First-principles data

crystal & case & method & remark & result \\
\hline
amorphous InGaZnO$_{4}$ quenched at 3 K/ps & O atom (neighbours Ga at 1.82 Å (which has 4 O), In at 2.02 Å (4 O), Zn at 2.02 Å (5 O); 2.89 Å from the defect) at interstitial H (charge -1; as H on metal; nearest metals Zn at 1.6 Å, In at 1.8 Å, In at 3.4 Å, In at 3.4 Å and Zn at 3.4 Å) & r2SCAN ΔSCF & not checked against measurements; a learned potential made the glass; usually not the lowest form at this charge; includes a lasting rearrangement of the glass; without the cell's charged background, about 0.2 eV higher per unit of positive charge & E$_{B}$(O 1s) − ⟨E$_{B}$(O 1s, defect-free film)⟩ -0.59 eV \\
amorphous Al$_{2}$O$_{3}$ film on amorphous SiO$_{2}$ & O atom (bonded to 1 Si at 1.61 Å and 1 Al at 1.72 Å with an angle of 122°; 4.0 Å from the defect's centre; 0.8 Å into the amorphous SiO2 from the interface) at interstitial H (charge -1; 0.3 Å into the amorphous SiO2 from the interface) in a stack & r2SCAN ΔSCF on HSE06 geometries & atoms' shifts narrowly missed their lab check; one small model of the interface; includes a wider rearrangement of the stack; atoms move off their sites; not converged with the cell's size & O 1s chemical shift relative to the same atom in the absence of the defect -1.34 eV \\
In-Ga-Zn oxide (amorphous, 3:1:1 metal atomic ratio) & O atom (neighbours In at 2.06 Å (which has 6 O), In at 2.15 Å (5 O), In at 2.19 Å (5 O)), defect-free, quenched sample 2 & LAK ΔSCF on r2SCAN geometries & not checked against measurements; a learned potential made the glass & E$_{B}$(O 1s) − ⟨E$_{B}$(O 1s, defect-free film)⟩ -0.56 eV \\
clean (110) surface of tungsten & O atom (bonded to C, and to W of the surface; accepting an H bond from O) of intact adsorbed hexafluoroacetylacetone (enol), coverage 0.88 per nm² & r2SCAN ΔSCF on r2SCAN+rVV10 geometries & not checked against measurements & core-level O 1s binding-energy shift (relative to O bonded to C in gaseous Hhfac, after adding the adsorbate-free surface's work function) -2.85 eV; initial-state part of the O 1s shift (relative to O bonded to C in gaseous Hhfac, after adding the adsorbate-free surface's work function) 0.02 eV; final-state (screening) part of the O 1s shift (relative to O bonded to C in gaseous Hhfac, after adding the adsorbate-free surface's work function) -2.87 eV \\